Computed values

Within HSE06, ZrScMgN$_3$ (P3$_1$12) is found to have a calculated direct band gap of 2.35 eV and a calculated E$_{gap}$ with SO coupling of 1.57 eV.
GaZn$_3$S$_4$Cl (I-4) was studied in HSE06, where its calculated direct band gap equals 3.15 eV.
AlNi$_2$NaO$_6$ (P2/m) was studied in r2SCAN+U+rVV10, where its calculated direct band gap equals 1.96 eV.
Al$_4$Zn$_5$S$_{11}$ (P1) was studied in HSE06, where its calculated direct band gap equals 3.85 eV.
Within HSE06, In$_2$TlLiSe$_4$ (R-3m) is found to have a calculated direct band gap of 1.78 eV and a calculated E$_{gap}$ with SO coupling of 0.91 eV.
Bi$_2$LiNaSe$_4$ (P2/m) was studied in HSE06, where its calculated direct band gap equals 1.69 eV.
Cu$_2$SiSe$_2$S (Cmc2$_1$) was studied in HSE06+D3, where its calculated direct band gap equals 2.26 eV, its calculated E$_{gap}$ with SO coupling equals 2.00 eV, its mass density equals 5.05 g/cc and its energy relative to competing phases equals 20 meV atom⁻¹.
Ga$_4$Sc$_2$O$_9$ (C2/m) was studied in HSE06, where its calculated direct band gap equals 4.57 eV, its calculated E$_{gap}$ with SO coupling equals 4.57 eV, its mass density equals 4.99 g/cc and its energy relative to competing phases equals 11 meV atom⁻¹.